DFT results

We ran DFT (LDA) on WReP2 in Pmm2 and found that its average DOS within approximately ±0.4 eV of the Fermi level is 0.463 states/eV per atom.